Simulation summary

compound  symmetry  system  theory  volume [Å³ per atom]
Co3FeTi12  No. 12  biaxial ε_∥ = -2%, (001) plane  GGA-PBEsol  14.0
Ti9Cd3CN2  P-3m1  -  r2SCAN meta-GGA  14.7
W5Al2C3  R-3m  -3% biaxial strain in the (11-20) plane  GGA-PBEsol  12.2
AuCuRb2I6  No. 139  -  HSE06 hybrid DFT  41.8
Se2S  No. 1  biaxial ε_∥ = -1.2%, (001) plane  HSE06+D3  32.1
Al3CuPtNi  No. 25  external pressure of 7.5 GPa  SG4  15.0
Al9NiRu2Nb4  No. 99  -  PET-OMat-S (machine-learned potential)  15.5
AlCuMg2Te4  No. 121  -  GGA-PBEsol  30.0
TiSb3P  No. 6  +3% [010] uniaxial strain  DFT-LDA  23.0
CS2  No. 167  external pressure of 1 GPa  HSE06+D3  25.4
Al6NP4As  P3m1  at 8 GPa  r2SCAN meta-GGA  17.7
Ga3Co4Mg  No. 166  -  GGA-PBEsol  11.9